- Al2Co (space group Fm-3m, cubic): SCAN heat of formation -0.28 eV atom⁻¹
- CsNaLiLaI6 (space group R3): rSCAN (remark: doubtful: it includes the strain energy of another functional's geometry) heat of formation -1.74 eV atom⁻¹
- NiTiSi (space group P63mc, hexagonal): PET-OMat-S (machine-learned potential) heat of formation -0.78 eV atom⁻¹
- B3 beryllium telluride: RPA@r2SCAN heat of formation -0.56 eV atom⁻¹
- Cd6Te5Se (space group P31m): SevenNet-0 (machine-learned potential) heat of formation -0.51 eV atom⁻¹
- AlAuV (space group P63/mmc, hexagonal): RPA@PBEsol (remark: not the ground state; doubtful: it includes the strain energy of another functional's geometry) heat of formation -0.27 eV atom⁻¹
- Ba2ScAsS6 (space group Fm-3m): DFT (PBEsol) heat of formation -1.28 eV atom⁻¹
- ZnNiLa2C (space group P4/mmm, tetragonal): DFT-LDA (remark: doubtful: it includes the strain energy of another functional's geometry) heat of formation -0.16 eV atom⁻¹
- Be4AgLiNa2Sb4 (space group C2/m, monoclinic): PET-OMat-S (machine-learned potential) heat of formation -0.06 eV atom⁻¹
- AuAg2SbTe4 (space group I-42m, tetragonal): PET-OMAD-S (machine-learned potential) heat of formation 0.07 eV atom⁻¹
- MoTaCN (space group P-3m1, trigonal): HSE06 hybrid DFT heat of formation -0.43 eV atom⁻¹
- NiCuGe4 (space group R-3m, rhombohedral): DFT (PBEsol) heat of formation -0.07 eV atom⁻¹
- Cu2MnSnTeSe3 (space group Cm): SevenNet-0 (machine-learned potential) heat of formation -0.30 eV atom⁻¹
- Zn3Rh2Ba (space group P6/mmm, hexagonal): r2SCAN+SOC heat of formation -0.39 eV atom⁻¹
- MgIn2Se4 (magnesium indium selenide) (space group I-4, tetragonal): HSE06 hybrid DFT heat of formation -0.89 eV atom⁻¹
- Ga5In2As6Sb (space group R3m, rhombohedral): DFT (PBEsol) heat of formation -0.23 eV atom⁻¹